Be2Si in Fm-3m, -1% biaxial strain in the (001) plane by SevenNet-l3i5 (machine-learned potential) -> average volume per atom 12.2 Å³ per atom
Hg3Zn3SeTe5 in P3m1 by HSE06 hybrid DFT -> computed band gap 0.53 eV